Calculated properties

- TaPt [#123]: r²SCAN plasma frequency 6.58 eV, rms Fermi velocity 7.31 ×10⁵ m/s, resistivity times mean free path 8.80 ×10⁻¹⁶ Ω m², lowest plasma frequency 6.23 eV, highest plasma frequency 6.74 eV, resistivity times mean free path along best axis 8.37 ×10⁻¹⁶ Ω m²
- NaSr2AcF8 [Pmmm]: r²SCAN formation energy -4.07 eV/atom
- HfNb3Co8 [#160]: r²SCAN elastic constant (C11) 344 GPa, elastic constant (C12) 143 GPa, elastic constant (C13) 124 GPa, elastic constant (C33) 343 GPa, elastic constant (C44) 74.5 GPa, elastic constant (C14) -25.7 GPa
- C2H4O6P2Sn2 [#14]: r²SCAN+rVV10 distance to the next valence band 0.00 eV
- Y2CuSi3 [#69]: r²SCAN mean Bader charge (Y) 1.65 e, mean Bader charge (Cu) -0.82 e, mean Bader charge (Si) -0.83 e
- AgCu3In4Te8 [#1]: r²SCAN+rVV10 shear modulus 19.3 GPa, Young's modulus 51.2 GPa, Poisson ratio 0.33, density 6.02 g/cm³, hydrostatic bulk modulus 50.1 GPa, universal anisotropy index 0.84
- Dy5NiPb3 [P63/mcm]: r²SCAN absorption of a small sphere in water (400 to 700 nm) 16 μm²/μm³, absorption of a small sphere in water (700 to 1350 nm) 6.3 μm²/μm³
- Sr2PdPt4Sn3 [#115]: r²SCAN electrons per atom (filled shells, Sn 5p) 2.9, band centre from the Fermi level (filled shells, Sn 5p) -3.45 eV
- KLi3Pa2Se6 [#12]: r²SCAN+rVV10 mean electron effective mass 13.00 m_e
- Sc2Ni [Fd-3m]: r²SCAN (remark: metallic, and in good metals electrons carry most of the heat) bulk over shear modulus 2.91, longitudinal sound speed 5.41 km/s, transverse sound speed 2.63 km/s, mean sound speed 2.95 km/s, Debye temperature 334 K, minimum lattice thermal conductivity 0.86 W/(m K); vs experiment: Debye temperature 352 K (fcc, calorimetric, extrapolated to 0 K)
- Zr5Ga2Bi2 [#64]: r²SCAN mean interband ε2 from 800 to 2500 nm 27
- Y2Zn2Al [#65]: r²SCAN bulk modulus 70 GPa
- ZnSnO2 [#12]: r²SCAN electron density of states mass 0.90 m_e, effective density of conduction states at 300 K 2.1e+19 per cm³, distance to the next conduction band 0.50 eV, hole mass 3.0 m_e, hole density of states mass 7.7 m_e, effective density of valence states at 300 K 5.3e+20 per cm³
- Ba2Nb2TeO10 [#61]: r²SCAN shear modulus 45.3 GPa, Young's modulus 115 GPa, Poisson ratio 0.27, density 5.49 g/cm³, hydrostatic bulk modulus 80.7 GPa, universal anisotropy index 0.38
- K(UO2)2(C2O4)2(OH)·2H2O [#11]: r²SCAN+U density 3.71 g/cm³
- AgV2S4 [P3m1]: HSE calculated band gap 0.00 eV
- Zr2Pt9Au [P4/mmm]: r²SCAN mean Bader basin volume (Zr) 11.3 Å³, mean Bader basin volume (Pt) 17.2 Å³, mean Bader basin volume (Au) 16.3 Å³
- NiRh4Ge2 [#166]: r²SCAN magnetisation 0.20 T, spin polarisation at Fermi level -11 %
- Sr2Eu2Bi2O [I4/mmm]: r²SCAN+rVV10 mean Bader basin volume (Sr) 21.9 Å³, mean Bader basin volume (Eu) 20.6 Å³, mean Bader basin volume (Bi) 54.9 Å³, mean Bader basin volume (O) 15.6 Å³
- C7H16N2O4 [#4]: r²SCAN+rVV10 electrons per atom (filled shells, C 2p) 2.6, band centre from the valence band top (filled shells, C 2p) -4.89 eV, electrons per atom (filled shells, H 1s) 0.6, band centre from the valence band top (filled shells, H 1s) -5.18 eV, electrons per atom (filled shells, O 2p) 4.7, band centre from the valence band top (filled shells, O 2p) -2.81 eV
- CrMnRh4Al2 [#123]: r²SCAN electrons per atom (filled shells, Cr 3d) 4.8, band centre from the Fermi level (filled shells, Cr 3d) -2.33 eV, electrons per atom (filled shells, Mn 3d) 5.5, band centre from the Fermi level (filled shells, Mn 3d) -2.85 eV, electrons per atom (filled shells, Rh 4d) 8.4, band centre from the Fermi level (filled shells, Rh 4d) -3.03 eV
- K2ZnAt4O12·2H2O [#5]: r²SCAN mean Bader charge (K) 0.86 e, mean Bader charge (Zn) 1.44 e, mean Bader charge (At) 2.72 e, mean Bader charge (O) -1.19 e, mean Bader charge (H) 0.66 e
- Ba4Mg [#139]: r²SCAN mean Bader charge (Ba) 0.32 e, mean Bader charge (Mg) -1.28 e
- C7H8N2 [#82]: r²SCAN with spin–orbit coupling r2SCAN gap with the coupling 3.73 eV